rhombohedral NaTaH4 (sodium tantalum hydride) [R-3m, No. 166] by r2SCAN → mean atomic volume 8.9 Å³/atom
monoclinic In3TlI3Br [Pm, No. 6] by r²SCAN+rVV10 → mean atomic volume 35.5 Å³/atom